hybrid DFT (HSE06) run on wurtzite GaN, Si dopant on a Ga site neighboring a Ca dopant on a Ga site finished: Eb (positive means attraction) for p-type limit, EF = Ev = 0.35 eV, Eb (positive means attraction) for EF = Ev + Eg/2 = 0.66 eV, Eb (positive means attraction) for n-type limit, EF = Ec = 0.66 eV, Eb (positive means attraction) for neutral defects = 3.37 eV
r2SCAN+U run on ZnV2O4 in I41/a finished: dNN(Zn–O) = 1.97 Å, dNN(V–O) = 2.00 Å
DFT (r2SCAN) run on IrO2 in P42/mnm, dilute N solute on O's site (remark: with a chemical potential of -1.42 eV for the replaced atom) finished: enthalpy of solution from the pure element = 0.50 eV
r2SCAN with HSE06 band edges run on kyawthuite (BiSbO4) in C2/c, Sn on Bi's site, in the growth that favours it most finished: defect formation energy with EF halfway between the VBM and CBM = 1.81 eV
DFT (r2SCAN) run on Ta0.25Sc0.75B2 in P6/mmm, random alloy finished: avg. NN spacing (Ta–B) = 2.48 Å, avg. NN spacing (Sc–B) = 2.50 Å
DFT (r2SCAN) run on ZnBeS2 in Pna21, (100) surface, ending in ZnBeS2 over ZnBeS2, from the bulk band edges finished: IP = 6.5 eV
hybrid DFT (HSE06) run on Bi3In5S12 in C2/m, Sn on In's site, site 4i at 0.4 0 0.01 finished: (-/+) level relative to the valence band maximum = 1.59 eV, (-/+) level's depth below the conduction band minimum = 0.50 eV
r2SCAN with HSE06 band edges run on KH3Se2O8 in #14, Sr dopant on a K site, in equilibrium with the phases into which the crystal would decompose (remark: further charges may be stable) finished: ΔEf(q = +1) with the Fermi energy at the VBM = -1.97 eV
r2SCAN+rVV10 run on BaMg2P2 in #164, (10-10) slab, half a layer of Ba termination above MgP finished: directionally averaged tensile surface stress = -0.2 N/m
hybrid DFT (HSE06) run on CaZr2F10 in C2/c, F vacancy finished: (0/+) level relative to the valence band maximum = 6.95 eV, (0/+) level's depth below the conduction band minimum = 1.24 eV, (-/0) level relative to the valence band maximum = 8.00 eV, (-/0) level's depth below the conduction band minimum = 0.19 eV
DFT (r2SCAN) run on LaIrO3 in #62, (001) slab, 2 O termination above O, from the bulk band edges finished: IP = 4.4 eV
DFT (r2SCAN) run on MoP in #187, dilute limit of Ti doping (remark: it replaces Mo; with a chemical potential of -1.16 eV for the replaced atom) finished: enthalpy of solution from the pure element = -2.13 eV